Computed values

ordered Hf$_{0.5}$Zr$_{0.5}$O$_{2}$ in P-1, Ca on the Hf site, ordered alloy
functional: r²SCAN
calcium Bader net charge at a total defect charge of 0: 1.57 e
calcium Bader net charge at a total defect charge of -2: 1.57 e